Computed values

Formula & System & Method & Effective number of nearest neighbors of Al & Mean bond length around Al [angstrom] & Effective number of nearest neighbors of Sc & Mean bond length around Sc [angstrom] & Effective number of nearest neighbors of Ca & Mean bond length around Ca [angstrom] \\
\hline
calcium and titanium co-doped zinc blende Al$_{0.67}$Sc$_{0.33}$N, 4.17 at.% Ca and 4.17 at.% Ti on the cation sublattice & stress-free, one quasi-random Al28Sc16Ti2Ca2N48 cell & r²SCAN+rVV10 & 4.0 & 1.916 & 4.0 & 2.074 & 4.0 & 2.255 \\